Simulation summary

Calculations on a Zn atom (neighbours O at 1.93, 1.96 and 2.01 Å; H at 1.75 Å; nearest metal Ga at 2.94 Å; 1.75 Å from the defect) at an O vacancy holding one H (charge 0; as H on metal; the missing O was bonded to 1 Ga and 2 Zn; nearest metals Ga at 1.9 Å, Zn at 2.0 Å, Zn at 2.3 Å, In at 2.8 Å and Zn at 3.5 Å) in amorphous In-Ga-Zn oxide (In:Ga:Zn = 1:1:4) with LAK on r2SCAN geometries (remark: not checked against measurements; a learned potential made the glass; it may ionize in a larger cell; the isotropic part lacks core polarization; this form is never the stable one in HSE06) yield an isotropic ⁶⁷Zn hyperfine coupling constant of 9.3 MHz, a principal ⁶⁷Zn hyperfine coupling constant of smallest magnitude of 8.3 MHz, a ⁶⁷Zn HFC tensor principal value of intermediate magnitude of 8.8 MHz and a ⁶⁷Zn hyperfine tensor eigenvalue of greatest magnitude of 10.8 MHz.
Calculations on a Zn atom (neighbours O at 1.90, 1.92 and 1.93 Å; nearest metal Ga at 3.20 Å; 2.56 Å from the defect) at an O vacancy holding one H (charge 0; as H on metal; the missing O was bonded to 2 Ga and 2 Zn; nearest metals Zn at 1.8 Å, Ga at 2.1 Å, Zn at 2.6 Å, Ga at 2.8 Å and Zn at 3.1 Å) in a-Ga-Zn-O (cation ratio Ga:Zn = 1:1) with HSE06 on r2SCAN geometries (remark: not checked against measurements; a learned potential made the glass; it may ionize in a larger cell; the isotropic part lacks core polarization; this form is never the stable one in HSE06) yield an isotropic ⁶⁷Zn hyperfine coupling constant of 87.1 MHz, a principal ⁶⁷Zn hyperfine coupling constant of smallest magnitude of 86.0 MHz, a ⁶⁷Zn HFC tensor principal value of intermediate magnitude of 86.2 MHz and a ⁶⁷Zn hyperfine tensor eigenvalue of greatest magnitude of 89.1 MHz.
Calculations on a Zn atom (neighbours O at 1.94, 1.97, 1.98, 2.16 and 2.37 Å; nearest metal Zn at 2.91 Å; 4.36 Å from the defect) at an O vacancy holding one H (charge 0; as H on metal; the missing O was bonded to 1 In, 1 Ga and 2 Zn; nearest metals Ga at 1.9 Å, Zn at 2.0 Å, Zn at 2.3 Å, In at 2.8 Å and Ga at 3.6 Å) in a-In–Ga–Zn–O with cation ratio In:Ga:Zn = 1:3:6 with LAK on r2SCAN geometries (remark: not checked against measurements; a learned potential made the glass; it may ionize in a larger cell; the isotropic part lacks core polarization; this form is never the stable one in HSE06) yield an isotropic ⁶⁷Zn hyperfine coupling constant of 22.3 MHz, a principal ⁶⁷Zn hyperfine coupling constant of smallest magnitude of 21.0 MHz, a ⁶⁷Zn HFC tensor principal value of intermediate magnitude of 21.3 MHz and a ⁶⁷Zn hyperfine tensor eigenvalue of greatest magnitude of 24.5 MHz.